The point defect Co(Si) in GeSi3 in P-4m2 (ordered alloy, 1c site with 4 Si nearest neighbors at an average distance of 2.36 Å) was studied in hybrid DFT (HSE06) (remark: less sure for a partly filled d or f shell; this method missed its lab check), where its transition level above valence band (0/-1) equals 0.47 eV and its transition level below conduction band (0/-1) equals 0.45 eV.

gaseous C2F3I (name: trifluoroiodoethylene) was studied in ωB97M-V without VV10//ωB97X-D3(BJ), where its dipole moment equals 0.95 D.

Within r2SCAN+rVV10, ZnEt2 adsorbed on Mo(110), with half a layer of O in threefold hollows (2×1) (coverage 0.89 per nm², reacted: split into ZnC2H5 (on Mo) and C2H5 (on Mo), 1 Zn-C bond opened) (remark: not checked against measurements; other products may be lower) is found to have a reactive adsorption energy from the gas (negative if exothermic) of -1.91 eV.

Within DFT (LDA), an anatase-type TiO2–ZrO2 superlattice with (001) stacking (3 and 1 cation planes in turn, stress-free, space group P21, the ideal anatase cell's axes a ≤ b, single domain at 0 K and fixed strain) (remark: the same calculation in r2SCAN+rVV10 missed its lab check; the cell is polar, so this may be a frozen ferroelectric's response) is found to have a mean static permittivity of 83.5, a static permittivity normal to the layers of 23.2, a static permittivity along a of 114, a static permittivity along b of 114 and a static permittivity along c of 23.2.